Calculated properties

compound  space group  case  theory  remark  result
α-Al₂O₃  R-3c, no. 167  aluminum-site vacancy neighboring chlorine at the oxygen position (VAl–ClO), charge +1, spin 1/2, about C1 symmetry, nucleus: O with 3 Al at 1.88 to 1.92 Å, with the most spin  HSE06  the ground state is unsure  principal component of A(¹⁷O) with the smallest absolute value 35.3 MHz; ¹⁷O A-tensor eigenvalue of intermediate magnitude 35.8 MHz; ¹⁷O A-tensor eigenvalue of largest magnitude -291 MHz; core-polarisation term of the isotropic ¹⁷O HFCC 91.4 MHz
GaN (gallium nitride)  -  nitrogen self-interstitial neighboring boron at the gallium position (Nᵢ–B_{Ga}), charge +1, spin 1, about Cs symmetry, nucleus: N with 1 N at 1.27 Å, 1 B at 1.61 Å and 1 Ga at 2.12 Å, part of the defect and with the most spin  HSE06  -  isotropic ¹⁴N hfcc 17.9 MHz; axial part b of the ¹⁴N hyperfine interaction (A∥ = a_iso + 2b) 13.8 MHz; e²Qq/h (¹⁴N) 0.79 MHz; asymmetry parameter η 0.13; atomic spin population (Voronoi partitioning) 0.826 electrons; spin-up minus spin-down s occupation in the atom's PAW sphere 0.022 electrons
C–O pair (neutral atoms, isolated)  -  lowest electronic state found, head-on collision, vs. center-of-mass energy  scalar-relativistic ωB97M-V  not checked against measurements  distance of closest approach at 1 eV 0.823 Å; distance of closest approach at 3 eV 0.807 Å; distance of closest approach at 10 eV 0.761 Å; distance of closest approach at 30 eV 0.679 Å; distance of closest approach at 100 eV 0.542 Å; distance of closest approach at 300 eV 0.3825 Å
diamond cubic Si  Fd-3m  interstitial B, charge -1, C1 but nearly Cs symmetry, local vibrational mode: the 2nd highest of 3, mainly a stretch of Si-B  r²SCAN  -  harmonic frequency ω 576 cm⁻¹; harmonic wavenumber for a supercell of 64 lattice sites with single-k-point sampling 593 cm⁻¹; ω_harm (defect B: ¹¹B → ¹⁰B) 595 cm⁻¹
N_O in amorphous In-Zn oxide (In:Zn = 2:1)  -  in place of an O atom that had three In neighbors at 2.05, 2.11 and 2.13 Å, Fermi level at the bottom of the conduction band, with 1/2 N₂ and 1/2 O₂ as references  r²SCAN  a learned potential made the glass; not checked against measurements, and a related check on crystals missed; one site in one model  defect formation energy, q = +1 4.90 eV; defect formation energy, q = -1 4.37 eV
(100) surface of polar orthorhombic (Pmn21) HfO2  -  with water at a chemical potential of -1.5 eV from a free molecule's energy at 0 K, lowest termination found  r²SCAN+rVV10  not checked against measurements  surface energy 2.21 J/m²; water coverage 0 H2O per nm²
InP (indium phosphide)  -  tellurium at the phosphorus position (TeP), q = +1, defect density 1×10²⁰ cm⁻³, RTA at 300 K, without phonon-carrier scattering  HSE06 (partly with r²SCAN force constants) + T-matrix and Boltzmann transport  the same calculation in r2SCAN missed its lab check on dopants that give free carriers; the defect's scattering is probably a little low  cut-off frequency below which phonon modes account for 50% of the lattice heat conduction 1.2 THz; phonon mean free path at 50% cumulative thermal conductivity 300 nm
wurtzite Al₀.₆₇Sc₀.₃₃N co-doped with Ca (2.08% of cation sites) and Hf (2.08% of cation sites)  -  stress-free, Al₃₀Sc₁₆HfCaN₄₈ SQS supercell, one configuration, monodomain  GGA-PBEsol  not checked against measurements  second-order elastic constant C11 285 GPa; second-order elastic constant C12 148 GPa; second-order elastic constant C13 132 GPa; second-order elastic constant C33 174 GPa; second-order elastic constant C44 96 GPa
low quartz (SiO₂)  -  oxygen-site vacancy neighboring magnesium at the silicon position (VO–MgSi), charge +1, spin 1/2, about C1 symmetry, nucleus: Si with 4 O at 1.58 to 1.81 Å, part of the defect, 5.81 Å from the atom with the most spin  r²SCAN on HSE06 geometries  HSE06, which gave the structure, may spread the hole too far; the isotropic part lacks core polarization  isotropic hyperfine constant a(²⁹Si) 0.01 MHz; anisotropic HF interaction constant b for ²⁹Si (defined by A∥ = a + 2b) -0.06 MHz
amorphous Ga-Zn oxide (Ga:Zn = 1:2)  -  Zn atom (bonded to 4 O; 2.59 Å from the defect) at an O vacancy (charge 0; the missing O was bonded to 2 Ga and 2 Zn; nearest metals Ga at 1.6 Å, Ga at 1.7 Å, Zn at 2.6 Å, Zn at 2.8 Å and Zn at 3.3 Å)  r²SCAN  such values missed their lab check; a learned potential made the glass; includes a lasting rearrangement of the glass  ⁶⁷Zn quadrupole coupling constant (C_Q) 27.6 MHz; electric field gradient asymmetry parameter 0.81
reaction Co(O₂CH)₂(g) + e⁻ → Co(O₂CH)(g) + O₂CH⁻(g)  -  -  r²SCAN-D4//ωB97X-D3(BJ)  not checked against measurements  thermodynamic energy threshold E_thr at 0 K 1.39 eV
gas-phase reaction GaH2(OiPr) → GaH + iPrOH  -  -  ωB97M(2)//PBE0-D3(BJ)  not checked against measurements  ΔH_298K for the reaction 134.2 kJ/mol
bare Rh(111)  -  surface Rh atom (bonded to 9 Rh, and to B of the adsorbate; 0.1 Å below the adsorbate-free surface's top heavy atom) beside intact adsorbed BCl3, coverage 1.01 per nm²  PBEsol ΔSCF on r²SCAN+rVV10 geometries  its lab check passed, but had no case like this; at best metastable, as a reacted form is lower  Rh 3d5/2 BE (vs. EF, one-point calibration to experiment) 306.99 eV; Rh 3d5/2 BE shift from the substrate signal -0.22 eV
beta-Si₃N₄  -  rhenium at the silicon position (ReSi), M_tot = 0 μ_B at q = -1, M_tot = 1 μ_B at q = -2, metastable state at q = -1  DD-r²SCAN  one charge is never the lowest (negative U); such values missed their lab check  Franck–Condon energy EFC in final charge state -1, from the ground-state geometry of initial charge state -2 0.92 eV; electron–phonon coupling strength (Huang–Rhys factor) in charge state -1, from the geometry of charge state -2 23; effective vibrational quantum ħΩ at charge -1 along the generalized coordinate Q between charge states -1 and -2 34 meV; Franck–Condon energy EFC in final charge state -2, from the ground-state geometry of initial charge state -1 0.88 eV; electron–phonon coupling strength (Huang–Rhys factor) in charge state -2, from the geometry of charge state -1 23; effective vibrational quantum ħΩ at charge -2 along the generalized coordinate Q between charge states -1 and -2 32 meV
reaction cyclo[CH(Si)CHCHCHCH]* → (Cp)* + Si* on Si-terminated C49-TiSi2(021) (axes a < c < b)  -  -  optB88-vdW//rev-vdW-DF2  the same calculation in rev-vdW-DF2 missed its lab check  activation energy (Ea) relative to the adsorbed reactant state 0.63 eV
beta-Ga₂O₃  -  -  r²SCAN  -  upper frequency limit of the phonon spectrum 24.1 THz; orientation-averaged P-wave velocity VP 7.13 km/s
MgO (magnesium oxide)  -  copper interstitial (Cuᵢ)  r²SCAN  -  shortest Cu–O separation, defect charge +2 1.80 Å
amorphous In-Zn oxide (In:Zn = 1:5)  -  O atom (bonded to 4 Zn at 1.95 to 2.03 Å), defect-free, quenched sample 1  r²SCAN  such values missed their lab check; a learned potential made the glass  C_Q (e²qQ/h) of ¹⁷O -2.14 MHz; electric field gradient asymmetry parameter 0.88
N_Si defect in the topmost plane of the Si-terminated (111) surface of NiSi₂  -  N moves off-site on relaxation  RPBE on rescaled rev-vdW-DF2 geometries  the same calculation in rev-vdW-DF2 missed its lab check on pure metals  ΔE_sub (N from NH₃(g) − 3/2 H₂(g), Si to Si(s)) 3.02 eV; energy of segregation from the corresponding site 4.6 Å deep to this site (negative if favorable) -0.27 eV
the first intermediate in the aqueous cleavage of the Si-O bond of Si-OH at a corner of the cage Si4O6, whose other corners bear H (a cluster model of SiO2) by HF  -  3 further explicit waters, etchant at 1 mol/L, associative path; at this point: adduct  ωB97M-V/SMD//B3LYP-D4  -  Wiberg bond order between the central Si and the leaving O 0.69; IAO atomic charge at the Si centre 1.90 e; leaving O atom charge (IAO) -0.84 e; new-bond Si–F Wiberg index 0.49
the gas-phase dissociation FeOCl⁺ → FeO⁺ + Cl  -  -  ωB97M-V//ωB97X-D3(BJ)  not checked against measurements; the double hybrid and the other functionals disagree  fragmentation energy at 0 K 2.11 eV
V_O in a-In-Ga-Zn-O (In:Ga:Zn = 5:1:3)  -  mean over O sites whose first shell is 1 In + 3 Zn  r²SCAN  a learned potential made the glass; not checked against measurements  relative energy with respect to the average oxygen site, charge +2 -0.07 eV
reaction Mo((CH3)3CN)2(C2H5)Cl* + H* → Mo((CH3)3CN)2Cl* + C2H6* on Mo(110)  -  -  harmonic transition-state theory on RPBE//rev-vdW-DF2  a bond is so stretched that an adsorbate may be little more than its pieces; the barrier may be far too high, as the path may not begin at the reactant's lowest pose  log10 of the forward reaction rate per site in s⁻¹ at unit coverages and 200 °C -2.7; log10 of the forward reaction rate per site in s⁻¹ at unit coverages and 300 °C 0.0; log10 of the forward reaction rate per site in s⁻¹ at unit coverages and 400 °C 1.9
[B(OH)₃](aq) + H₄SiO₄(aq) = [B(H₃SiO₄)(OH)₂](aq) + H₂O  -  ligand, in any protonation state: silicate  DLPNO-CCSD(T)/CBS//B3LYP-D4 plus ωB97M-V/SMD solvation with no outer waters  not checked against measurements, and ωB97M-V/SMD's mean absolute error on binding constants is 8.1 log units  log_10 K (25 °C) -1.4
a free-standing (010) film of 3 cation layers cut from monoclinic (P21/c) ZrO2  -  bare  HSE06 on r²SCAN+rVV10 geometries  not checked against measurements; it may have no barrier to the lower form; only metastable  specific surface energy (mean of both faces) 1.92 J m⁻²; relative energy with the bulk monoclinic (P21/c) phase set to zero 1072.6 meV per cation; magnitude of the vacuum-level offset between the two faces 0.00 eV
InGaZnO₄ (amorphous, quench rate = 3 K/ps)  -  Ga atom (bonded to 4 O at 1.82 to 1.94 Å), pristine, quenched model 1  HSE06 on r²SCAN geometries  such values missed their lab check; a learned potential made the glass  ⁷¹Ga quadrupolar coupling constant C_Q 20.1 MHz
polar orthorhombic (Pca21) ZrO2 with Ge on 6.25% of the cation sites  -  clamped to the polar phase's (111) plane at -1% biaxial strain, in its own lowest orientation, one quasi-random Zr30Ge2O64 cell  LDA  not checked against measurements  energy relative to the polar orthorhombic Pca2_1 film -0.1 meV per formula unit
Mg–Te pair (neutral atoms, isolated)  -  lowest electronic state found, head-on collision, vs. center-of-mass energy  scalar-relativistic LDA  not checked against measurements; the basis may hold a barely bound electron too tightly  distance of closest approach at 3000 eV 0.3563 Å
CH3N(CH3)CH2C(CH3)O adsorbed on Ni/Si-terminated NiSi(111) precovered with 10.4 O per nm²  -  1.16 nm² cell  optB88-vdW//rev-vdW-DF2  the same calculation in rev-vdW-DF2 missed its lab check on clean surfaces; the surface itself rearranges; the layer rearranges into a lower form than its reference; the layer has a lower arrangement that the search missed; the search may have missed a lower arrangement of the layer; may include a further rebuilding of the surface  E_ads (negative if bound) -3.46 eV; shift in adsorption energy vs. the clean surface (positive if weaker) -0.66 eV
Ir(111), with a quarter layer of O in fcc hollows (2×2)  -  surface Ir atom (bonded to 9 Ir, and to C of the adsorbate; 1.2 Å below the adsorbate-free surface's top heavy atom) beside intact adsorbed hexafluoroacetylacetone (enol), coverage 0.98 per nm²  PBEsol ΔSCF on r²SCAN+rVV10 geometries  its lab check passed, but had no case like this; a bond of the surface opens  Ir 4f7/2 BE (vs. EF, one-point calibration to experiment) 60.68 eV; Ir 4f7/2 BE shift from the substrate signal -0.12 eV
the reaction Ru(MeCp)* → Ru(cyclo[C(CH2)CHCHCHCH])* + H* on Ru(0001)  -  -  r²SCAN+rVV10//rev-vdW-DF2  the same calculation in rev-vdW-DF2 missed its lab check  activation energy (Ea) relative to the adsorbed reactant state 0.75 eV
(11-23)[1-100] STGB in hcp Zr  -  -  r²SCAN  this method missed its lab check; a lower structure may exist  grain-boundary energy γGB 0.68 J m⁻²; ΔV/A 0.14 Å